Calculated properties

| Compound | Space group | System | Method | Remark | Result |
|---|---|---|---|---|---|
| scandium indium oxide Sc$_3$InO$_6$ | No. 148 | yttrium substituting for scandium (Y$_\text{Sc}$) (site 1 of 2), 1 in 12 | HSE06 | doubtful: it includes the strain energy of another functional's geometry | ΔE$_{sub}$ 0.3 eV |
| CrTiWN3 | P3m1 | neutral O interstitial, 24-atom cell, from the pure elements | r2SCAN | doubtful: the cells may be in different spin or electronic states, so their differences needn't come from the stated change | ΔE$_f$ 1.3 eV |
| Ta3NbP4 | Imm2 | - | PBEsol | - | theoretical band-gap energy 0.0 eV |
| C$_3$N$_4$Ti$_8$ | No. 12 | neutral nitrogen vacancy (V$_\text{N}$) (site 2 of 3), 30-atom cell, from the pure elements | r2SCAN | - | ΔE$_f$ 5.1 eV |
| As$_3$Ca$_2$Fe$_2$PRh$_2$ | No. 5 | - | PBEsol | - | N(E) within ~0.4 eV of E$_F$ 0.629 states/eV per atom; mixing enthalpy with respect to I$\bar{4}$m2 CaRhFeP$_2$ and I$\bar{4}$m2 CaRhFeAs$_2$ 2.102 meV atom⁻¹ |
| ordered AgBr$_{0.5}$I$_{0.5}$ | No. 186 | sheet, 2 layers | rev-vdW-DF2 | - | theoretical lowest direct bandgap 1.153 eV |
| radium thallium tantalum oxide Ra$_2$TlTaO$_6$ | No. 225 | (110)-oriented surface, 9.0 Å film | r²SCAN+D3(BJ) | doubtful: it includes the strain energy of another functional's geometry | specific surface energy 1.3 J/m2 |
| Ga$_3$N$_2$P | No. 44 | - | LDA | - | N(E) within ~0.2 eV of E$_F$ 0.016 states/eV per atom |
| InSSb | No. 12 | - | PBEsol+D3(BJ) | - | theoretical width of the largest electronic gap close to E$_F$ 0.792 eV; theoretical E$_{LUMO}$ − E$_{HOMO}$ 0.792 eV |
| AlGa$_4$NP$_4$ | No. 1 | - | LDA | doubtful: it includes the strain energy of another functional's geometry | enthalpy of formation -0.5 eV per atom |
| LaPPd$_2$Sb(100) | No. 129 | 8.9 Å film | HSE06 | - | N(E) within ~0.2 eV of E$_F$ 0.368 states/eV per atom |
| PdNiP | P4/nmm | (100) surface, 10.7 Å film | HSE06 | doubtful: it includes the strain energy of another functional's geometry | specific surface energy 0.7 J/m2 |
| Cr-Ir-Ga compound CrIrGa$_2$ | No. 225 | (110)-oriented surface, 6.4 Å film | LDA | - | magnetization M 0.8 μB per atom |
| hafnium vanadium indium carbide HfV$_3$In$_2$C$_2$ | No. 156 | - | HISS | - | N(E) within ~0.4 eV of E$_F$ 0.375 states/eV per atom |
| Mo$_3$Re$_2$S$_7$Te$_3$ | No. 8 | - | r2SCAN | - | theoretical width of the largest electronic gap close to E$_F$ 0.207 eV; theoretical E$_{LUMO}$ − E$_{HOMO}$ 0.163 eV |
| zirconium niobium carbide ZrNb$_3$C$_3$ | No. 160 | - | rMS-RPBEl | doubtful: it includes the strain energy of another functional's geometry | enthalpy of formation -0.6 eV per atom |
| vanadium arsenide V$_5$As$_3$ | No. 15 | - | LDA | - | N(E) within ~0.4 eV of E$_F$ 0.782 states/eV per atom |
| Hf$_4$S$_8$Te$_2$Zr | No. 12 | sheet, 1 layer | BEEF-vdW | - | ionisation energy 5.4 eV |
| FeZn2Al6 | P-62m | - | HSE06 | - | theoretical band-gap energy 0.0 eV |
| In2O3 | C2/m | (001) surface, 19.8 Å film | SevenNet-0 (machine-learned potential) | - | specific surface energy 0.7 J/m2 |
| Fe-Pt-Ni compound FePt$_2$Ni$_8$ | No. 12 | (100)-oriented surface, 12.3 Å film | HSE06 | doubtful: it includes the strain energy of another functional's geometry | specific surface energy 1.7 J/m2 |
| tantalum titanium oxide Ta$_2$TiO$_6$ | No. 136 | (001)-oriented surface, 4.4 Å film | r2SCAN | - | maximum site-projected spin moment 0.000 μ_B |
| TaW4Mo3 | Pmmm | neutral W vacancy (next to 4 Mo and 4 Ta), 32-atom cell | HSE06 | - | N(E) within ~0.4 eV of E$_F$ 0.395 states/eV per atom |
| HfNiSi2 | P4/nmm | Ag substituting for Ni, 1 in 8 | SevenNet-0 (machine-learned potential) | - | ΔE$_{sub}$ 2.3 eV |
| calcium titanate-type Al$_2$MgO$_4$ | - | carbon substituting for oxygen (C$_\text{O}$) (next to 3 Al), 6.25% C | PBEsol | - | net μ$_{spin}$ per cell 2 μ_B |
| ordered CdS$_{0.6}$Se$_{0.4}$ | No. 71 | neutral sulfur vacancy (V$_\text{S}$) (site 2 of 2), 30-atom cell | PBEsol | - | N(E) within ~0.4 eV of E$_F$ 0.118 states/eV per atom |
| CrAg3S4 | I-42m | neutral Ag vacancy (site 1 of 2), 32-atom cell, from the pure elements | rVV10 | doubtful: it includes the strain energy of another functional's geometry | ΔE$_f$ 0.5 eV |
| niobium manganese germanide Nb$_2$Mn$_3$Ge | No. 166 | neutral manganese vacancy (V$_\text{Mn}$), 24-atom cell | HSE06 | - | N(E) within ~0.4 eV of E$_F$ 0.667 states/eV per atom; spin polarization ratio near the Fermi energy 5.20 %; maximum site-projected spin moment 3.751 μ_B |
| Ga3Al2As3Sb2 | C2 | - | r2SCAN | - | a 5.867 Å; length of lattice vector b 29.27 Å; lattice parameter c 4.147 Å |
| palladium copper bromide PdCuBr$_6$ | No. 12 | sheet, 1 layer | r²SCAN+rVV10 | doubtful: it includes the strain energy of another functional's geometry | enthalpy of formation -0.5 eV per atom |
| cobalt aluminum silicide Co$_2$AlSi | - | (110) film, about 8 Å thick (on the ordered crystal's own axes) | HISS | - | theoretical band-gap energy 0.0 eV |
| 1T-S$_2$Ti | No. 164 | gold substituting for titanium (Au$_\text{Ti}$), 1 in 9 | LDA | - | theoretical E$_{LUMO}$ − E$_{HOMO}$ 0.000 eV |